According to DFT-r2SCAN, H migration by the interstitial mechanism in MgO (space group Fm-3m) (rock-salt, charge +1) has an energy barrier for three-dimensional migration of 0.34 eV.

According to DFT-HSE06, H diffusing interstitially in rutile germanium dioxide (q = +1) has a migration energy along [0 0 1] of 0.73 eV.

According to RPA+ on r2SCAN's orbitals, the Al–vacancy pair moving on the Hf sublattice in monoclinic hafnium oxide (q = -5) (remark: The guest and the vacancy have formal charges of one sign, so they may repel, and be kept together only by the definition; this method missed its lab check) has a migration energy along the [0 0 1] direction of 2.05 eV.

According to DFT-r2SCAN, the Ga–vacancy pair moving on the Y sublattice in rhombohedral yttrium oxyfluoride (q = -3) has an E_m in the (0 0 1) plane of 3.21 eV, an energy of the highest-lying transition state in which the impurity atom moves of 2.54 eV and an activation barrier for 3D migration (upper bound) of 3.74 eV.

According to RPA+ on HSE06's orbitals, S diffusing interstitially in wurtzite aluminum nitride (q = -2) (remark: r2SCAN's barrier changed by +0.35 eV from the smaller supercell to the larger, so it may not be converged in the cell's size; r2SCAN's value in the smaller cell, where this and the later corrections are taken, differs from the larger cell's by 0.38 eV; this method missed its lab check) has an E_m in the (0 0 1) plane of 1.18 eV.

According to DFT-r2SCAN, Co diffusing interstitially in orthorhombic disilicon dinitride oxide (q = 0, unpaired electrons: 1) has a migration energy along [0 0 1] of 0.64 eV and an upper limit of the migration energy within the (1 0 0) plane of 2.12 eV.

At the DFT-HSE06 level, Na diffusing interstitially in zincblende gallium phosphide (q = +1) shows a migration barrier in all three dimensions of 1.12 eV.

At the r2SCAN on a learned potential's paths level, vacancy-mediated vanadium self-diffusion in Ir1 V5 (space group Cmmm) (path: the easiest) shows an E_m of 0.81 eV.

At the DFT-HSE06 level, Cl migration by the interstitial mechanism in TiO2 (anatase, charge +1) (remark: this method missed its lab check) shows an E_m in the (0 0 1) plane of 0.96 eV.

At the DFT-r2SCAN level, F diffusing interstitially in 4H-silicon carbide (q = -1) shows an E_m in the (0 0 1) plane of 2.44 eV and an activation barrier for 3D migration (upper bound) of 3.90 eV.

At the DFT-HSE06 level, Ge diffusing interstitially in zincblende zinc telluride (q = 0) (remark: The lowest form's or the saddle's largest moves, in the smaller cell and then in HSE06, add up to over 0.8 Å, so HSE06's value is less sure) shows an energy barrier for three-dimensional migration of 0.46 eV.

At the RPA+ on r2SCAN's orbitals level, W diffusing interstitially in diamond-cubic silicon (q = 0) (remark: At the highest saddle the closed shell isn't the lowest electronic state; If the spin changes on the way, to 2 unpaired electrons, the barrier in r2SCAN could be as low as 2.33 eV; If the spin changes on the way, to 2 unpaired electrons, the barrier in HSE06 could be as low as 2.27 eV; If the spin changes on the way, to 4 unpaired electrons, the barrier in r2SCAN in the smaller cell could be as low as 2.49 eV; r2SCAN's gap at that k-point is only 0.19 eV in one structure, and the RPA is unsure at small gaps) shows a migration barrier in all three dimensions of 2.62 eV.

At the CCSD(T) embedded in RPA+ level, Mg diffusing interstitially in θ-alumina (q = +2) (remark: this method missed its lab check) shows a migration energy along the [0 1 0] direction of 0.52 eV.

According to RPA+ on HSE06's orbitals, Mo diffusing interstitially in monoclinic zirconia (q = +2, unpaired electrons: 2) (remark: In HSE06 the form with 0 unpaired electrons is 0.13 eV lower, and its own barrier is 3.35 eV; this method missed its lab check) has a migration energy along the [1 0 1] direction of 2.74 eV.

At the DFT-r2SCAN level, Zn diffusing interstitially in wurtzite beryllium oxide (q = 0) shows an E_m in the (0 0 1) plane of 1.32 eV and an activation barrier for 3D migration (upper bound) of 2.00 eV.

According to DFT-r2SCAN, the Mg–vacancy pair moving on the Ga sublattice in β-gallium oxide (q = -4) (remark: The guest and the vacancy have formal charges of one sign, so they may repel, and be kept together only by the definition; this method missed its lab check) has a migration energy along the [0 1 0] direction of 1.94 eV.

According to DFT-r2SCAN, Ca diffusing interstitially in zincblende zinc selenide (q = +2) has an energy barrier for three-dimensional migration of 1.09 eV.

According to DFT-HSE06, the Si–vacancy pair moving on the C sublattice in diamond-cubic carbon (q = -2) has an energy barrier for three-dimensional migration of 8.03 eV.

According to RPA+ on HSE06's orbitals, the S–vacancy pair moving on the O sublattice in zircon-type hafnium silicate (q = 0) (remark: At the highest saddle the closed shell isn't the lowest electronic state; this method missed its lab check) has a migration barrier in all three dimensions of 4.32 eV.

At the DFT-HSE06 level, B diffusing interstitially in wurtzite gallium nitride (q = +3) shows an E_m in the (0 0 1) plane of 1.33 eV.

According to DFT-HSE06, P diffusing interstitially in wurtzite zinc oxide (q = +3) (remark: In r2SCAN a form with the displaced host atom further from the guest, or the host further rearranged, lies up to 0.3 eV below the lowest compact form; At the lowest form or the saddle a carrier is only weakly bound, and spreads over much of the supercell) has an E_m in the (0 0 1) plane of 1.35 eV.

At the DFT-r2SCAN level, Br migration by the interstitial mechanism in SrTiO3 (space group I4/mcm) (tetragonal, charge -1) (remark: r2SCAN's barrier changed by +0.34 eV from the smaller supercell to the larger, so it may not be converged in the cell's size) shows an energy barrier for three-dimensional migration of 1.95 eV.

At the DFT-HSE06 level, P diffusing interstitially in bixbyite yttrium oxide (q = -1) shows an energy barrier for three-dimensional migration of 1.14 eV.

According to CCSD(T) embedded in RPA+, Mo diffusing interstitially in zincblende boron arsenide (q = 0) (remark: In r2SCAN the search met a form with two or more host atoms on other elements' sites, 2.7 eV under the path's top; r2SCAN's value in the smaller cell, where this and the later corrections are taken, differs from the larger cell's by 0.26 eV; The region's orbitals weren't clearly set apart from the rest in both structures, so the two regions may not be alike; this method missed its lab check) has a migration barrier in all three dimensions of 3.64 eV.

According to DFT-HSE06, the Ge–vacancy pair moving on the In sublattice in bixbyite indium oxide (q = -2) has an energy barrier for three-dimensional migration of 2.19 eV and an energy of the highest-lying transition state in which the impurity atom moves of 2.12 eV.

According to CCSD(T) embedded in RPA+, C diffusing interstitially in hexagonal boron nitride (q = -2) (remark: this method missed its lab check) has an E_m in the (0 0 1) plane of 0.94 eV.

According to DFT-r2SCAN, Hf diffusing interstitially in zincblende gallium arsenide (q = +1, unpaired electrons: 3) (remark: The search reached its limit of time before it had tried every likely hop, so a lower path is likelier than usual; If the spin changes on the way, to 1 unpaired electrons, the barrier in r2SCAN could be as low as 0.88 eV) has a migration barrier in all three dimensions of 1.72 eV.

According to DFT-r2SCAN, Ti diffusing interstitially in garnet YAG (q = +2, unpaired electrons: 2) has an energy barrier for three-dimensional migration of 0.90 eV.

According to r2SCAN on a learned potential's paths, Ca migration by the vacancy mechanism in Ca3Ru2O7 (space group Cmc21) (path: the easiest) has an E_m of 1.07 eV.

At the DFT-HSE06 level, S migration by the interstitial mechanism in InGaAs2 (space group P-4m2) (ordered zinc-blende, charge 0) shows an E_m in the (0 0 1) plane of 0.90 eV.

At the DFT-HSE06 level, Co diffusing interstitially in ordered zincblende SiGe (q = +1, unpaired electrons: 2) shows an energy barrier for three-dimensional migration of 0.76 eV.

According to r2SCAN+rVV10 on a learned potential's paths, Bi migration by the interstitial mechanism in rhombohedral Bi2Se3 (space group R-3m) (charge: 3, path: the easiest) has an E_m of 1.07 eV.